[WC] CN₂Nb₂W₂ (space group Imm2), cell parameters taken from Nb₂Cr₂CN₂: average DOS within approximately ±0.2 eV of the Fermi level = 0.344 states/eV per atom